First-principles data

r²SCAN+rVV10 run on α-cristobalite SiO2(101) with 4.9 single silanols per nm², band of the antisymmetric C-H stretch of CH2 bonded to C and O (the lower in wavenumber of 2 such; one mode per cell) at the reacting site after the step O-HfCl3* + glycol → O-HfCl2(OCH2CH2OH)* + HCl (earlier: HfCl4 binds at O-H and loses Cl as HCl), 1.6 nm² cell (remark: such values missed their lab check in r2SCAN+rVV10; the product may have lower forms) finished: harmonic frequency = 3053 cm-1, fundamental frequency in the Morse oscillator model = 2922 cm-1, harmonic frequency with H replaced by D = 2265 cm-1